Simulation summary

We ran r2SCAN ΔSCF on r2SCAN+rVV10 geometries on a C atom (in C2H7NSSb; bonded to 3 H and N; one of 2 alike) of the adsorbed product of the step O-Sb(NMe2)2* + H2S → O-Sb(NMe2)(SH)* + HNMe2 (earlier: Sb(NMe2)3 binds at O-H and loses NMe2 as HNMe2) on SiO2(101) (α-cristobalite, single SiOH: 4.9 nm⁻²) (surface coverage 0.61 nm⁻²) (remark: its lab check passed, but had no case like this; the product may have lower forms; less sure, as electrons probably drifted into a level that the hole pulls down) and found that its C 1s binding energy (referenced to the vacuum level of the adsorbate-free surface, calibrated to one measured line) is 291.43 eV.

When a C atom (bonded to 2 H, N and C; one of 2 alike) of intact adsorbed HNEt2 on am-HfO2 with a surface OH concentration of 6.7 per nm² (surface coverage 0.84 nm⁻²) is calculated with r2SCAN ΔSCF on r2SCAN+rVV10 geometries (remark: its lab check passed, but had no case like this; one small patch, and a learned potential made the glass), the C 1s binding energy (referenced to the vacuum level of the adsorbate-free surface, calibrated to one measured line) is 290.36 eV.

When a C atom (bonded to 3 H and C; 3.5 Å above the adsorbate-free surface's top heavy atom; one of 3 alike) of intact adsorbed SiH2(NEt2)2 on clean β-Si3N4(0001) slab (surface coverage 0.67 nm⁻²) is calculated with r2SCAN ΔSCF on r2SCAN+rVV10 geometries (remark: its lab check passed, but had no case like this; the surface is metastable, as it has a lower form; partly dissociated, with a bond stretched by over 18%; at best metastable, as a reacted form is lower), the C 1s binding energy (referenced to the vacuum level of the adsorbate-free surface, calibrated to one measured line) is 290.81 eV.